Computed values

Within r²SCAN on r²SCAN+rVV10 geometries, a surface Ga atom (bonded to 3 O, and to O of the adsorbate; 1.2 Å below the adsorbate-free surface's top heavy atom) beside reacted MeOH (split into CH3O (on Ga) and H (on O)) on amorphous InGaZnO4 bearing 6.9 OH groups per square nanometer (areal coverage of 0.86 per square nanometer) (remark: one small patch, and a learned potential made the glass; the surface is metastable, as it has a lower form; other products may be lower) is found to have an atoms-in-molecules (AIM) charge on Ga in the ground state of 1.90 e and a Ga Bader charge (core-hole state, incl. hole charge) of 2.29 e.
Within DFT-r2SCAN, a defect pair of As substituting for N and As substituting for N in GaN (net charge 0 e) is found to have a QTAIM charge of a single Ga atom 1.5 Å away from the defect centre of 1.18 e, a QTAIM charge of a single Ga atom 2.7 Å away from the defect centre of 1.42 e, a mean Bader charge on 3 Ga atoms at 2.8 Å from the defect centre of 1.43 e, a QTAIM charge of a single N atom 2.9 Å away from the defect centre of -1.61 e, a mean Bader charge on 2 N atoms at 3.6 Å from the defect centre of -1.61 e and a mean Bader charge on 2 Ga atoms at 3.6 Å from the defect centre of 1.63 e.